G0W0@ωB97X-D3(BJ)//ωB97X-D3(BJ) run on gaseous NiH(iPr-amd), name: (N,N'-diisopropylacetamidinato)hydridonickel (remark: not checked against measurements) finished: binding energy of the occupied level numbered 49 from the HOMO, degenerate sets counted once = 26.8 eV, binding energy of the occupied level numbered 50 from the HOMO, degenerate sets counted once = 29.1 eV